When a neutral Ni vacancy (next to 6 Al and 6 Ni) in Ni2CuAl4 (R3m) (28-atom cell) is calculated with HSE06, the average DOS within approximately ±0.4 eV of the Fermi level is 0.339 states/eV per atom.
When the neutral V_Pt defect (next to 8 Pt and 4 Rh) in Rh3Pt5 (C2) (32-atom supercell) is calculated with WC, the average DOS within approximately ±0.4 eV of the Fermi level is 1.588 states/eV per atom.
When SrMgCu10 (Pmmm) is calculated with PBEsol, the average DOS within approximately ±0.4 eV of the Fermi level is 0.351 states/eV per atom.
We ran PBEsol on vanadium on the tantalum site (site 1 of 2) in MnTa2S4Se2 (P3m1) (1 in every 8 substituted) (remark: not the ground state) and found that its average DOS within approximately ±0.4 eV of the Fermi level is 0.585 states/eV per atom, its spin polarisation of the electronic states near the Fermi level is -5.11 %, its net spin magnetic moment per cell is 11.81 Bohr magnetons and its maximum local spin moment is 3.058 Bohr magnetons.
We ran PBEsol on Y8CoAg2 (C2/m) and found that its average DOS within approximately ±0.4 eV of the Fermi level is 0.981 states/eV per atom.
We ran BEEF-vdW on the Si_C defect (next to 2 Ta and 4 Ti) in TaTi4C5 (I4/m) (1 in every 15 substituted) and found that its average DOS within approximately ±0.4 eV of the Fermi level is 0.248 states/eV per atom.
We ran rMS-RPBEl on the Gd_La defect (16-fold site) in La6Al7 (R-3m) (1 in every 12 substituted) and found that its average DOS within approximately ±0.4 eV of the Fermi level is 0.679 states/eV per atom, its spin polarisation of the electronic states near the Fermi level is 0.61 %, its net spin magnetic moment per cell is 7.105 Bohr magnetons and its maximum local spin moment is 6.968 Bohr magnetons.
When Ti3TaGa2C2 (P3m1) is calculated with r²SCAN, the average DOS within approximately ±0.4 eV of the Fermi level is 0.337 states/eV per atom.